## a-InGaZnO$_4$ model prepared by cooling at 3 K/ps, Zn atom (with a share of the trapped electrons; neighbours O at 2.06 and 2.08 Å; nearest metal Zn at 2.53 Å; 1.34 Å from the defect) at an O vacancy holding one H (charge -1; as H on metal; the missing O was bonded to 2 Ga and 2 Zn; nearest metals Zn at 1.3 Å, Zn at 1.6 Å, Ga at 2.3 Å, In at 2.8 Å and Ga at 3.2 Å)
HSE06 ΔSCF on r2SCAN geometries results
remark: not checked against measurements; a learned potential made the glass; it may ionize in a larger cell; metals trap two of the electrons, and in HSE06 such forms are almost never as stable as charge +1; without the cell's charged background, about 0.2 eV higher per unit of positive charge
core-level Zn 2p binding-energy shift (relative to its element's mean in the defect-free film): -0.07 eV